r²SCAN gives Hf at the Σ13 (510)[001] STGB in bcc Mo (one solute atom per 0.76 nm²) (remark: this method missed its lab check) a segregation energy at the most stable site, relative to a substitutional site in bulk Mo (negative = favorable segregation) of -1.05 eV.